Formula & Space group & Case & Functional & Result \\
\hline
Cr$_{23}$C$_6$ & Fm$\bar{3}$m & C 1s level, reference: graphite, in space group 194 & DFT (r2SCAN) & binding energy relative to the Fermi level 283.14 eV; XPS chemical shift -1.26 eV; initial-state contribution to the binding energy shift -0.03 eV; final-state screening contribution to the chemical shift -1.22 eV \\
Rb$_2$Sc$_2$InTe$_6$ & C2/m & In 3d level, reference: indium, in space group 139 & DFT (r2SCAN) & binding energy relative to the Fermi level 443.72 eV; XPS chemical shift -0.18 eV; initial-state contribution to the binding energy shift -0.50 eV; final-state screening contribution to the chemical shift 0.33 eV \\
ZrFe2Si2 & I4/mmm & Si 2p core level, reference: silicon, in space group 227 & DFT (r2SCAN) & binding energy relative to the Fermi level 98.68 eV; XPS chemical shift -0.11 eV; initial-state contribution to the binding energy shift 0.12 eV; final-state screening contribution to the chemical shift -0.22 eV \\
SrNb$_4$O$_6$ & P4/mmm & Nb 3d level, reference: niobium, in space group 229 & DFT (r2SCAN) & binding energy relative to the Fermi level 204.24 eV; XPS chemical shift 1.94 eV; initial-state contribution to the binding energy shift 2.01 eV; final-state screening contribution to the chemical shift -0.08 eV \\
InTe (indium(II) telluride) & Fm$\bar{3}$m & Te 3d level, reference: NiTe2, in space group 164 & DFT (r2SCAN) & binding energy relative to the Fermi level 572.68 eV; XPS chemical shift 0.06 eV; initial-state contribution to the binding energy shift -0.24 eV; final-state screening contribution to the chemical shift 0.30 eV \\
LaMn2GeP & I4mm & Ge 3d core level, reference: germanium, in space group 227 & DFT (r2SCAN) & binding energy relative to the Fermi level 28.35 eV; XPS chemical shift -1.01 eV; initial-state contribution to the binding energy shift -0.71 eV; final-state screening contribution to the chemical shift -0.30 eV \\
Ba$_2$Nb$_5$O$_9$ & P4/mmm & O 1s level, reference: IrO2, in space group 136 & DFT (r2SCAN) & binding energy relative to the Fermi level 530.87 eV; XPS chemical shift 0.87 eV; initial-state contribution to the binding energy shift 0.21 eV; final-state screening contribution to the chemical shift 0.67 eV \\
1T-titanium(IV) telluride & P$\bar{3}$m1 & Te 3d5/2 level & hybrid DFT (HSE06) & binding energy relative to the Fermi level 569.34 eV \\